Calculated properties

optB88-vdW on rev-vdW-DF2 geometries run on bare rutile SnO2(110), ordered monolayer of the phosphonic acid C18H39O3P (R-PO(OH)2 → RPO3H* + H*, R = octadecyl, H* on a surface anion), 2.33 molecules per nm², 1 per cell (remark: not checked against measurements; sensitive to the slab's thickness; protons moved, so the layer isn't quite the equation's product) finished: reaction energy per molecule (from the uncoated surface and the gas, negative if favourable) = -5.78 eV
transition-state theory on optB88-vdW//r²SCAN+rVV10 (no better than guessing on published processes) run on pristine W(110) compared with an amorphous Si₃N₄ surface carrying 4.3 NH₂ and 4.3 NH groups per nm², initial uptake of Mo(CO)6 after the inhibitor benzotriazole (100 Pa; a full layer wherever it stays), precursor pressure of 10 Pa (remark: r2SCAN+rVV10 missed its lab check on sticking probabilities; first steps on ideal surfaces, not a film's selectivity; one patch of a glass that a learned potential made; the slab has a lower form; this approach missed its lab check on selectivity; uptake on W(110) is rough) finished: log10 of the uptake rate on W(110) over that on Si3N4 (150 °C) = 16.1
r2SCAN meta-GGA run on beta-Ga₂O₃ (space group No. 12), interstitial Cl diffusion, path: the lowest for long-range travel along one line, charge -1 (remark: a rival form or path lies close; not checked against measurements) finished: migration barrier at a hydrostatic volume change of -1.5% = 0.208 eV, migration barrier at a hydrostatic volume change of +1.5% = 0.207 eV, migration barrier at -2% biaxial strain in the (001) plane = 0.256 eV, migration barrier at +2% biaxial strain in the (001) plane = 0.180 eV, migration barrier at -1% strain under uniaxial stress along [100] = 0.182 eV, migration barrier at +1% strain under uniaxial stress along [100] = 0.235 eV
a collision-limit estimate on CCSD(T)//PBE0-D3(BJ) run on gas-phase reaction NbF5(NMe3) → NbF5 + NMe3 (remark: not checked against measurements) finished: log10 of an upper bound on the high-pressure rate constant in s⁻¹ (200 °C) = 2.8, log10 of an upper bound on the high-pressure rate constant in s⁻¹ (300 °C) = 5.5, log10 of an upper bound on the high-pressure rate constant in s⁻¹ (400 °C) = 7.3